DFT results

r2SCAN gives Ge1 Na2 Zn1 (Cmcm) an energy of formation of -0.20 eV per atom.